formula; space group; system; method; remark; ¹⁷O A-tensor eigenvalue of smallest magnitude [MHz]; ¹⁷O principal hyperfine coupling constant (middle by magnitude) [MHz]; oxygen-17 hyperfine interaction tensor eigenvalue farthest from zero [MHz]; A_iso^core(¹⁷O) [MHz]
monoclinic hafnium dioxide; -; iron interstitial, charge +1, spin 3/2, about Ci symmetry, nucleus: O with 1 Fe at 2.04 Å and 3 Hf at 2.12 to 2.16 Å, 2.04 Å from the atom with the most spin, mean of 2 alike; hybrid DFT (HSE06); -; -8.44; -11.2; -15.6; 1.54
low quartz (silicon dioxide); -; fluorine interstitial paired with fluorine replacing oxygen, charge -1, spin 1/2, about C1 symmetry, nucleus: O with 2 Si at 1.60 to 1.65 Å, 1.65 Å from the atom with the most spin; hybrid DFT (HSE06); this charge is never the stable one; -43.5; -45.0; -91.9; 11.9
indium gallium zinc oxide (InGaZnO4); P2/m; interstitial oxygen paired with silicon replacing gallium, Ga and Zn ordered in rows, charge 0, spin 1/2, about C1 symmetry, nucleus: O with 1 Si at 1.70 Å and 1 Zn at 1.93 Å, part of the defect and with the most spin; hybrid DFT (HSE06); this charge is never the stable one; 35.8; 36.2; -226; 74.7
sapphire (aluminium oxide); -; iron replacing aluminum, charge 0, spin 5/2, about C3 symmetry, nucleus: O with 3 Al at 1.85 to 1.97 Å and 1 Fe at 2.07 Å, 2.07 Å from the atom with the most spin, mean of 3 alike; hybrid DFT (HSE06); -; -6.58; -6.99; -16.3; 2.39